First-principles data

Q: What does HSE06 defect energies in mass action give for a 4H-SiC crystal grown at 2000 °C (anion share 1) with Al incorporated at 10^20.35 cm⁻³?
A: The log₁₀(p/cm⁻³) is 19.46 and the supersaturation Δμ is 0.236 eV.

Task: estimate the DFT code (r2SCAN) result for 10^17 cm⁻³ Nb-doped WS$_{2}$ from growth at 900 °C and anion share 0.8.
Answer: log₁₀(p/cm⁻³) 16.80, E$_{A}$ − E$_{V}$ 0.110 eV and supersaturation Δμ -1.53 eV

Task: estimate the VASP (PBEsol with hybrid band edges) result for 10^19.2 cm⁻³ Na-doped SnS from growth at 670 °C and anion share 1.
Answer: log₁₀(p/cm⁻³) 19.83, log10 of the compensating charge density in cm⁻³ 14.5, log10 dopant solubility [cm^-3] 20.51 and supersaturation Δμ -0.440 eV

Task: estimate the HSE (33% exchange) defect energies with mass action result for 10^19.2 cm⁻³ P-doped ZnTe from growth at 1000 °C and anion share 0.3.
Answer: log₁₀(p/cm⁻³) 19.20, log10 of the compensating charge density in cm⁻³ 16.88 and supersaturation Δμ -0.182 eV